When double perovskite FeIrO6Sr2 [#14] is calculated with r²SCAN+U, the mean Bader basin volume V_Bader of Sr is 15.6 Å3, the mean Bader basin volume V_Bader of Fe is 7.3 Å3, the mean Bader basin volume V_Bader of Ir is 10.8 Å3 and the mean Bader basin volume V_Bader of O is 12.1 Å3.

When BeKP [#12] is calculated with r²SCAN, the mean Bader basin volume V_Bader of K is 22.1 Å3, the mean Bader basin volume V_Bader of Be is 2.7 Å3 and the mean Bader basin volume V_Bader of P is 43.2 Å3.

We ran r²SCAN on RhP2 [Pnnm] and found that its mean Bader basin volume V_Bader of Rh is 14.9 Å3 and its mean Bader basin volume V_Bader of P is 15.4 Å3.

When Ni3Fe2V(PO4)6 [R3] is calculated with r²SCAN+U, the mean Bader basin volume V_Bader of Ni is 8.4 Å3, the mean Bader basin volume V_Bader of Fe is 8.4 Å3, the mean Bader basin volume V_Bader of V is 6.3 Å3, the mean Bader basin volume V_Bader of P is 2.9 Å3 and the mean Bader basin volume V_Bader of O is 14.6 Å3.

We ran r²SCAN on PtRuVW [#47] and found that its mean Bader basin volume V_Bader of V is 9.3 Å3, its mean Bader basin volume V_Bader of W is 14.4 Å3, its mean Bader basin volume V_Bader of Ru is 15.4 Å3 and its mean Bader basin volume V_Bader of Pt is 18.2 Å3.

When C15H9BrClF4IO3 [#2] is calculated with r²SCAN+rVV10, the mean Bader basin volume V_Bader of F is 14.8 Å3.

When Au2Ga4Na [#62] is calculated with r²SCAN, the mean Bader basin volume V_Bader of Na is 9.6 Å3, the mean Bader basin volume V_Bader of Au is 27.0 Å3 and the mean Bader basin volume V_Bader of Ga is 17.5 Å3.

When CrNiP [#189] is calculated with r²SCAN, the mean Bader basin volume V_Bader of Cr is 9.8 Å3, the mean Bader basin volume V_Bader of Ni is 10.8 Å3 and the mean Bader basin volume V_Bader of P is 15.2 Å3.

When beta-I2Pt is calculated with r²SCAN+rVV10, the mean Bader basin volume V_Bader of Pt is 22.6 Å3 and the mean Bader basin volume V_Bader of I is 37.2 Å3.

When CrNbO6Zr [#102] is calculated with r²SCAN+U, the mean Bader basin volume V_Bader of Cr is 7.9 Å3, the mean Bader basin volume V_Bader of Zr is 10.0 Å3, the mean Bader basin volume V_Bader of Nb is 8.9 Å3 and the mean Bader basin volume V_Bader of O is 12.8 Å3.

We ran r²SCAN on Ag4FS [#2] and found that its mean Bader basin volume V_Bader of Ag is 17.5 Å3, its mean Bader basin volume V_Bader of S is 20.0 Å3 and its mean Bader basin volume V_Bader of F is 12.1 Å3.

We ran r²SCAN on Co2Si2Yb [#139] and found that its mean Bader basin volume V_Bader of Yb is 14.2 Å3, its mean Bader basin volume V_Bader of Co is 13.7 Å3 and its mean Bader basin volume V_Bader of Si is 14.8 Å3.